{"formula": "a-InGaZnO4 cooled at a rate of 3 × 10¹² K/s", "case": "Zn atom (neighbours O at 1.92, 2.10 and 2.11 Å; H at 1.58 Å; nearest metal Ga at 2.94 Å; 1.58 Å from the defect) at an O vacancy holding one H (charge -1; as H on metal; the missing O was bonded to 1 Ga and 3 Zn; nearest metals Zn at 2.0 Å, Ga at 2.0 Å, In at 2.1 Å, Zn at 2.8 Å and Ga at 2.9 Å)", "xc": "LAK ΔSCF on r²SCAN geometries", "remark": "not checked against measurements; a learned potential made the glass; metals trap two of the electrons, and in HSE06 such forms are almost never as stable as charge +1; without the cell's charged background, about 0.2 eV higher per unit of positive charge", "Zn 2p core-level shift (CLS) from the mean Zn binding energy in the pristine film [eV]": 0.19}